DFT results

1. TiTaFe₂ (Fm3̄m): SevenNet-l3i5 (machine-learned potential) ΔH_f -0.34 eV per atom
2. NaLaSn₂O₆ (P4/mmm): LAK ΔH_f -2.42 eV per atom
3. RuRhCo₂ (P4/mmm): GGA-PBEsol ΔH_f 0.15 eV per atom
4. PdPtSbBi (P3m1): GGA-PBEsol ΔH_f -0.36 eV per atom
5. Er₂Fe₂GeSe₈ (Cmc2₁): GGA-PBE ΔH_f -1.03 eV per atom
6. SnTi₃Se₈ (P4̄): GGA-PBEsol ΔH_f -0.66 eV per atom
7. Pb₂SbVO₆ (Amm2): r²SCAN (remark: doubtful: it includes the strain energy of another functional's geometry) ΔH_f -1.71 eV per atom
8. NaLiO (P63/mmc): SCAN ΔH_f -1.69 eV per atom
9. HfTiF8 (P2): SevenNet-l3i5+D3(BJ) (machine-learned potential) ΔH_f -3.53 eV per atom
10. CuZnTi₂O₆ (R3): GGA-PBE ΔH_f -2.15 eV per atom
11. Pd₃Bi₂S₂ (R3̄m): GGA-PBEsol ΔH_f -0.34 eV per atom
12. TiAl3-type TaGa₃: GGA-PBE ΔH_f -0.17 eV per atom
13. ordered In₀.₅Ga₀.₅O (P3m1): GGA-PBE ΔH_f -1.31 eV per atom
14. InGaAlN₃ (Cm): SevenNet-0 (machine-learned potential) ΔH_f -0.60 eV per atom
15. Al2TaVO8 (Cm): GGA-PBE (remark: doubtful: it includes the strain energy of another functional's geometry) ΔH_f -2.76 eV per atom
16. ScSn₂TaO₆ (Pmm2): LDA (remark: doubtful: it includes the strain energy of another functional's geometry) ΔH_f -2.70 eV per atom